Calculated properties

HISS run on (110)-oriented CoCu₂Al₂ surface (space group I4mm, #107), slab thickness = 8.4 Å (remark: doubtful) finished: workfunction = 4.71 eV
vdW-DF3-opt2 run on IrRh₃, film with its surfaces parallel to the (111) planes, t ≈ 11 Å, outermost Ir atoms replaced with Pt finished: workfunction = 5.57 eV
HSE06 hybrid DFT run on Ag3Zn3Al (space group P63/m), neutral Zn-on-Al antisite, 28-atom cell (remark: doubtful) finished: average DOS within approximately ±0.4 eV of the Fermi level = 0.196 states/eV per atom
r2SCAN-L run on WNi₃Zn₂ (space group P4/mmm, #123) (remark: doubtful: it includes the strain energy of another functional's geometry) finished: heat of formation = -0.14 eV/atom
AM05 run on Zn₄Se₂TeS (space group Pm, #6) finished: calculated bandgap energy = 0.89 eV
AM05 run on YLuCu4O8 (space group I-4) finished: calculated bandgap energy = 0.00 eV
r2SCAN+SOC run on (100)-oriented ordered Hf₀.₅Ti₀.₅Si₂ surface (space group Pmma, #51), slab thickness = 9.0 Å finished: average DOS within approximately ±0.2 eV of the Fermi level = 0.343 states/eV per atom
r2SCAN+rVV10 run on Ta₃Mo₂ (space group I4/mmm, #139), vanadium replacing Mo, 1 out of 10 finished: substitutional energy = 0.51 eV
r2SCAN meta-GGA run on MgPt₂Ga (space group I4/mmm, #139), Li_Mg defect, 1 out of 8 finished: a = 4.055 angstrom, unit-cell parameter c = 7.191 angstrom, average distance from the dopant site to its 12 nearest neighbors = 2.731 angstrom, change in cell volume per atom = -1.008 %
DFT-LDA run on AlGaGe2O7 (space group Cc) (remark: doubtful: it includes the strain energy of another functional's geometry) finished: excess enthalpy over a mechanical mixture of C2/c Al₂Ge₂O₇ and C2/c Ga₂Ge₂O₇ = 0.367 meV per atom
HSE06 hybrid DFT run on PdNiGe (space group P4/nmm, #129), Ge_Ni× defect, 24-atom cell, μ_i = μ_i(pure element) (remark: doubtful: it includes the strain energy of another functional's geometry) finished: formation energy E_f = 3.19 eV
DFT (PBEsol) run on LaSc₂Zn (space group P4/mmm, #123), La_Sc× defect, 32-atom cell, μ_i = μ_i(pure element) finished: formation energy E_f = 0.14 eV
DFT (PBEsol) run on (001)-oriented Ca₈PN₄ surface (space group F4̄3m, #216), slab thickness = 5.2 Å finished: calculated bandgap energy = 0.00 eV
HSE06 hybrid DFT run on (010)-oriented ordered Ta₀.₅Nb₀.₅Mo surface (space group Cmm2, #35), slab thickness = 9.2 Å finished: workfunction = 4.74 eV
HSE06 hybrid DFT run on (100)-oriented HfMo₂Ga₂ surface (space group P4/mbm, #127), slab thickness = 10.3 Å finished: average DOS within approximately ±0.2 eV of the Fermi level = 0.492 states/eV per atom
DFT (PBEsol) run on Li3LuBr6 (space group C2), neutral Li vacancy (site 3 of 3), 30-atom cell, from the pure elements finished: formation energy E_f = 4.05 eV